First-principles data

crystal	symmetry	functional	remark	net moment [μB per atom]
α-NiS	-	optB88-vdW	-	0.00
EuKS4Si	P21	vdW-DF2	-	0.86
CrNaO6Si2 pyroxene	-	optB86b-vdW	in its own antiferromagnetic order	0.00
α-IrLi2O3	-	DFT (LDA)	in its own antiferromagnetic order	0.00